Simulation summary

With r2SCAN+rVV10, we obtain for TeI₂ (P3̄m1) a net magnetic moment of 0.00 μB/atom.